FeRbO2 in Fd-3m, #227 / two-component LDA / bulk positron lifetime: 197 ps
L12 Al3Sc / two-component LDA / bulk positron lifetime: 159 ps
Li3GdSb2 in P-3m1 / two-component LDA / bulk positron lifetime: 217 ps
Hg3Y2Gd in P4/mmm, #123 / two-component LDA / bulk positron lifetime: 175 ps
Y3Ni2Si3 in Cmcm / two-component LDA / bulk positron lifetime: 161 ps